- conversion of adsorbed CHCHCCHCHCHO and adsorbed oxygen into adsorbed CHCHCCHCHCO and adsorbed OH on Rh(100): RPBE//rev-vdW-DF2 activation barrier from the separately adsorbed reactants 1.00 eV
- reaction Ru(C2H5)Cp(CO)2* + O* → Ru(C2H4)Cp(CO)2* + OH* on Ru(0001) precovered with 7.5 O per nm², 1.59 nm² cell: r2SCAN+rVV10//rev-vdW-DF2 (remark: the same calculation in rev-vdW-DF2 missed its lab check on clean surfaces' barriers; an adsorbed state may be short-lived) activation barrier from the separately adsorbed reactants 1.86 eV